DFT results

## amorphous In-Ga-Zn oxide (In:Ga:Zn = 4:2:3), O atom (bonded to 2 In, 1 Ga and 1 Zn; 2.67 Å from the defect) at interstitial H (charge -1; as H on metal; nearest metals In at 1.8 Å, In at 2.2 Å, Zn at 2.4 Å, In at 2.5 Å and In at 3.1 Å)
r2SCAN results
remark: such values missed their lab check; a learned potential made the glass; usually not the lowest form at this charge
C_Q(¹⁷O): -2.61 MHz
EFG tensor asymmetry: 0.15

## dissociative ionization of gaseous ZnCl2(NH3) into ZnCl(NH3) + Cl⁺ + 2 e⁻ by electron impact
B2GP-PLYP-D3(BJ)//ωB97X-D3(BJ) results
remark: not checked against measurements
thermodynamic threshold energy at 0 K: 17.48 eV

## the reaction SiH2OC(CF3)(CHC(CF3)(O))* → hfac* + SiH2* on Ir(211), hfac: hexafluoroacetylacetonate
optB88-vdW//rev-vdW-DF2 results
remark: the same calculation in rev-vdW-DF2 missed its lab check; a pose with a barely broken bond is lower
E_a from the adsorbed reactant: 1.14 eV

## α-AlF3 (space group R-3c), Co on Al's site
r²SCAN with HSE06 band edges results
remark: such peaks were too low in GaN; this method missed its lab check on levels
photoluminescence peak energy for radiative recombination of a conduction-band electron with the defect in charge state 0: 3.94 eV

## one Ti atom on free-standing monolayer 1H-MoS2 with two S vacancies, one in each face and as close as they can be, at 4% biaxial tension
RPBE on r²SCAN+rVV10 geometries results
remark: not checked against measurements; leaving the opening costs more
barrier to cross the sheet from its landing position: 2.09 eV

## diamond-cubic Si Σ17 (530)/[001] symmetric tilt GB
r2SCAN results
remark: not checked against measurements
interfacial work of separation: 2.62 J/m²

## amorphous InGaZnO4 of low density (5.24 g/cm³), O atom (bonded to 1 Ga and 3 Zn; 3.20 Å from the defect) at an O vacancy holding one H (charge -1; as H on metal; the missing O was bonded to 1 In and 2 Zn; nearest metals In at 1.7 Å, Zn at 1.8 Å, Zn at 1.9 Å, Zn at 2.5 Å and Zn at 3.2 Å)
LAK on r²SCAN geometries results
remark: such values missed their lab check; a learned potential made the glass; metals trap two of the electrons, and in HSE06 such forms are almost never as stable as charge +1
C_Q(¹⁷O): -2.62 MHz

## RuAl (ruthenium aluminide) (space group Pm-3m), self-supporting film (orientation (100), thickness 0.75 nm), 5-atomic-layer slab, Al termination on both surfaces, ordered H overlayer adsorbed on the upper one at a coverage of 5.6 atoms/nm², 300 K, current ∥ [010]
r2SCAN results
remark: not checked against measurements
width-normalized ballistic conductance: 4.84 G₀/nm
ballistic conductance normalised to cross-sectional area: 0.503 ×10¹⁵ S/m²
conductance per unit cross section relative to bulk in the ballistic limit: 0.397
ratio of electrical conductivity to that of the bulk for a common constant relaxation time: 0.376
ballistic conductance ratio G/G_clean (same crystallographic direction): 1.01

## SiCl4 adsorbed on Si-terminated TiSi(210) (axes b < c < a)
r²SCAN+rVV10//rev-vdW-DF2 results
remark: the same calculation in rev-vdW-DF2 missed its lab check on binding energies
ΔG_ads (harmonic approximation, 200 °C, 10 Pa): 0.60 eV
ΔG_ads (harmonic approximation, 300 °C, 10 Pa): 0.84 eV
ΔG_ads (harmonic approximation, 400 °C, 10 Pa): 1.07 eV

## CH3CO* → CH3C* + O* on W(110)
RPBE//rev-vdW-DF2 results
remark: not checked against measurements
Δ_rE for separately adsorbed species: -1.84 eV

## CH3OH* → CH3* + OH* on Mo(110) precovered with 10.7 F atoms/nm², supercell area of 1.12 nm²
harmonic transition-state theory on RPBE//rev-vdW-DF2 results
remark: the layer has a lower arrangement that the search missed; counts from the reactant's rearranged layer; the top may be too high, as its layer is in a higher form than the reactant's; any barrier to entering the layer is left out
log10(s_r) at 300 °C, with s_r the reactive sticking coefficient without blocking by the layer: -13.4

## amorphous SiO2, one CO molecule, at one cell's lowest site, centred 3.05 Å from the nearest atom of the undisturbed glass, closest contact C to O 2.99 Å
r²SCAN+rVV10 results
remark: not checked against measurements; a learned potential made the glass
solution energy (relative to the free gas, negative if bound): -0.28 eV
solution-energy zero-point correction ΔE_ZPE: 0.03 eV

## metal-insulator-metal stack (amorphous Ta2O5, TiN(001) electrodes, O excess of 5.2 atoms/nm²), Ti atom (bonded to 6 N at 2.11 to 2.14 Å; 4.3 Å into the electrode from the electrode's outer plane) in a stack
PBEsol ΔSCF on r²SCAN geometries results
remark: atoms' shifts narrowly missed their lab check; one small model of the interface
titanium 2p3/2 photoelectron binding energy E_b below the Fermi level, calibrated to one experimental reference line: 455.48 eV
Ti 2p CLS vs. mean BE inside the electrode: -0.02 eV
initial-state component of the titanium 2p chemical shift from the mean peak position inside the electrode: -0.02 eV
final-state term of ΔE_B(Ti 2p) relative to the mean E_B in the electrode interior: 0.00 eV

## B-doped wurtzite GaN with B on 16.7% of cation sites, (0001)-oriented film at -3% biaxial strain, single Ga40B8N48 special quasirandom structure, lowest unconstrained polarization-switching path found for 48 formula units
r²SCAN+rVV10 results
V‡ per cation site: 20.29 Å³
c/a ratio in the transition-state geometry: 1.774
calculated E_g (at the transition state): 2.8 eV

## RbHg2 (space group Imma), crystal structure from r²SCAN, cell edges a, b, c in order of increasing length
r2SCAN results
a-axis ρ₀λ figure of merit in the constant-mean-free-path approximation: 20.1 ×10⁻¹⁶ Ω m²
ρ₀λ product along b (constant mean free path approximation): 19.7 ×10⁻¹⁶ Ω m²
ρλ along the c axis at constant λ: 27.8 ×10⁻¹⁶ Ω m²
resistivity times electron mean free path (same λ for all states, from the directional mean of the conductivity): 22.0 ×10⁻¹⁶ Ω m²

## fluorinated m-ZrO2(-111) with 18.0 F/nm², reaction Zr(HCOO)3* + F* + HCOOH(g) → Zr(HCOO)4* + HF(g) at a top Zr atom (originally bonded to already come out onto the surface, 6.4 Å from its site, and has 6 F), surface: rebuilt, cell area: 1.33 nm²
r²SCAN+rVV10 results
remark: not checked against measurements; includes a rearrangement of the surface; the surface has many rebuilt forms, and lower ones may exist; the surface is metastable, as it has a lower form
reaction energy of ligand uptake: 0.08 eV